Calculated properties

formula & symmetry & system & theory & remark & ΔE$_{f}$ [eV] \\
\hline
ordered GeS$_{0.5}$Se$_{0.5}$ & Cm, monoclinic & neutral germanium interstitial (Ge$_{\mathrm{i}}$), 36 atoms per supercell, pure elements as reference & DFT (PBEsol) & - & 2.2 \\
LaYO3 & P3m1 & neutral Y-on-La antisite, 30-atom cell, from the pure elements & vdW-DF & doubtful: it includes the strain energy of another functional's geometry & -0.5 \\
GaAl$_{5}$As$_{4}$Sb$_{2}$ & P1, triclinic & neutral antisite arsenic on the aluminum sublattice (AsAl) (site 3 of 5), 24 atoms per supercell, pure elements as reference & PBE+D3(BJ) & doubtful: it includes the strain energy of another functional's geometry & 2.0 \\
ordered Si$_{0.5}$Sn$_{0.5}$ & Cm, monoclinic & neutral vacancy on the tin sublattice (VSn) (site 5 of 5), 30-atom simulation cell, Sn-rich chemical potentials & r²SCAN+rVV10 & doubtful: it includes the strain energy of another functional's geometry & 0.2 \\
Ga$_{2}$Al$_{2}$GeO$_{8}$ & C2/m, monoclinic & neutral vacancy on the oxygen sublattice (VO) (next to 1 Ga and 2 Ge), 26 atoms per supercell, pure elements as reference & r2SCAN meta-GGA & doubtful: it includes the strain energy of another functional's geometry & 4.6 \\
NbWS$_{3}$Se & P3m1, trigonal & neutral interstitial hydrogen (H$_{\mathrm{i}}$), 24 atoms per supercell, pure elements as reference & DFT-LDA & doubtful: it includes the strain energy of another functional's geometry & -0.6 \\
Cu2ScAlO4 & P2/m & neutral O interstitial, 32-atom cell, from the pure elements & MACE-MPA-0 (machine-learned potential) & - & -0.2 \\
wurtzite AlN & P63mc & neutral Al vacancy, under +2.4% of biaxial strain in the (0001) plane, 48-atom cell, N-rich & DFT (PBEsol) & - & 6.5 \\
MgZn$_{2}$O$_{3}$ & P3m1, trigonal & neutral vacancy on the oxygen sublattice (VO) (site 5 of 6), 36 atoms per supercell, pure elements as reference & DFT (PBEsol) & - & 4.9 \\
ordered In$_{0.5}$Ga$_{0.5}$S$_{0.5}$Se$_{0.5}$ & P3m1, trigonal & neutral vacancy on the selenium sublattice (VSe) (next to 3 Ga), 32 atoms per supercell, pure elements as reference & PBE+D3(BJ) & doubtful & 2.9 \\
ordered W$_{0.5}$Mo$_{0.5}$SSe & P$\bar{6}$m2, hexagonal & neutral selenium interstitial (Se$_{\mathrm{i}}$), 24 atoms per supercell, pure elements as reference & DFT (PBE) & doubtful: it includes the strain energy of another functional's geometry & 4.4 \\
Sn$_{3}$S$_{5}$Se & P3m1, trigonal & neutral vacancy on the sulfur sublattice (VS) (site 2 of 5), 36 atoms per supercell, pure elements as reference & DFT-LDA & doubtful: it includes the strain energy of another functional's geometry & 1.9 \\
ordered Hf$_{0.25}$Zr$_{0.75}$O$_{2}$ & I$\bar{4}$2m, tetragonal & neutral antisite hafnium on the zirconium sublattice (HfZr) (site 1 of 2), 24 atoms per supercell, pure elements as reference & SevenNet-l3i5 (machine-learned potential) & - & -0.5 \\
SnScSbTe$_{4}$ & - & neutral antisite tin on the antimony sublattice (SnSb) in a sheet, 28 atoms per supercell, pure elements as reference & SevenNet-l3i5+D3(BJ) (machine-learned potential) & - & -0.4 \\
CuAu-I ordered In$_{0.5}$Ga$_{0.5}$As & - & neutral vacancy on the gallium sublattice (VGa), 32 atoms per supercell, pure elements as reference & r2SCAN meta-GGA & - & 3.8 \\
TiSi2-type RuAl$_{2}$ & - & neutral vacancy on the aluminum sublattice (VAl), 24-atom simulation cell, Al-rich chemical potentials & r2SCAN meta-GGA & - & 3.6 \\